Calculated properties

formula  symmetry  system  functional  result  expt.
monoclinic Cu2(O2)(SeO4)  P2/c  -  r²SCAN+rVV10  mass per unit volume 4.59 g/cm³; formation energy ΔEcp relative to the most competing phases 105 meV atom⁻¹; cohesion energy 3.69 eV/atom  -
SrHf7O15  P-1  -  r2SCAN meta-GGA  mass per unit volume 9.47 g/cm³; formation energy ΔEcp relative to the most competing phases 73 meV atom⁻¹; cohesion energy 7.56 eV/atom  -
rhombohedral calcium titanium oxide Ca3TiO5  R-3m  -  r2SCAN meta-GGA  mass per unit volume 3.15 g/cm³; formation energy ΔEcp relative to the most competing phases 42 meV atom⁻¹; cohesion energy 6.10 eV/atom  -
triclinic Sn3Si3Bi  P1  -  r2SCAN meta-GGA  mass per unit volume 5.23 g/cm³; formation energy ΔEcp relative to the most competing phases 57 meV atom⁻¹; cohesion energy 3.67 eV/atom  -
cubic intermetallic Ti2NbMo  Fm-3m  -  r2SCAN meta-GGA  mass per unit volume 7.18 g/cm³; formation energy ΔEcp relative to the most competing phases 136 meV atom⁻¹; cohesion energy 5.29 eV/atom; total density of states (TDOS) at EF 1.91 per eV per atom  -
γ′-V2O5  -  -  r2SCAN meta-GGA  mass per unit volume 3.13 g/cm³; formation energy ΔEcp relative to the most competing phases 18 meV atom⁻¹; cohesion energy 5.80 eV/atom  V2O5 (Pmmn): cohesive energy = 5.68 eV per atom (atomization enthalpy at 298 K, from measured heats, thermochemical cycle); V2O5 (rhombic, Pmmn): density = 3.357 g/cm³ (291 K)
monoclinic intermetallic W4Zn3  C2/m  -  r2SCAN meta-GGA  mass per unit volume 14.35 g/cm³; formation energy ΔEcp relative to the most competing phases 25 meV atom⁻¹; cohesion energy 5.16 eV/atom; total density of states (TDOS) at EF 0.32 per eV per atom  -
monoclinic cesium nickel iron oxide Cs2NiFeO4  P2_1/c  -  r²SCAN+U  mass per unit volume 5.08 g/cm³; formation energy ΔEcp relative to the most competing phases 39 meV atom⁻¹  -
orthorhombic intermetallic Ca2WAl  Pmma  -  r2SCAN meta-GGA  mass per unit volume 4.11 g/cm³; formation energy ΔEcp relative to the most competing phases 78 meV atom⁻¹; cohesion energy 4.01 eV/atom; total density of states (TDOS) at EF 0.56 per eV per atom  -
orthorhombic SrFeAsO  Imm2  -  r2SCAN meta-GGA  mass per unit volume 5.51 g/cm³; formation energy ΔEcp relative to the most competing phases -11 meV atom⁻¹; cohesion energy 4.60 eV/atom  -
triclinic SrAcFeTaO6  P-1  -  r²SCAN+U  mass per unit volume 8.07 g/cm³; formation energy ΔEcp relative to the most competing phases -12 meV atom⁻¹  -
Li3BaCuTe3  Pmm2  -  r²SCAN+rVV10  mass per unit volume 5.03 g/cm³; formation energy ΔEcp relative to the most competing phases 47 meV atom⁻¹; cohesion energy 3.50 eV/atom  -
monoclinic Y2ZrGeSe6  P2_1/m  nonmagnetic calculation  r²SCAN+rVV10  mass per unit volume 5.46 g/cm³; cohesion energy 5.05 eV/atom  -
triclinic Y2ZnGeO6  P-1  -  r2SCAN meta-GGA  mass per unit volume 5.56 g/cm³; formation energy ΔEcp relative to the most competing phases 18 meV atom⁻¹; cohesion energy 5.91 eV/atom  -
tetragonal strontium lanthanum zinc oxide SrLa2ZnO5  P42_12  -  r2SCAN meta-GGA  mass per unit volume 6.27 g/cm³; formation energy ΔEcp relative to the most competing phases 51 meV atom⁻¹; cohesion energy 5.84 eV/atom  -
tetragonal intermetallic ZrNb3Fe8  I-42d  -  r2SCAN meta-GGA  mass per unit volume 8.08 g/cm³; formation energy ΔEcp relative to the most competing phases 19 meV atom⁻¹; cohesion energy 5.25 eV/atom; total density of states (TDOS) at EF 0.79 per eV per atom  -